| Crystal | Space group | Functional | Remark | E_form [eV/atom] |
|---|---|---|---|---|
| Ni2CoMn | Pmmm, orthorhombic | LDA | doubtful: it includes the strain energy of another functional's geometry | 0.04 |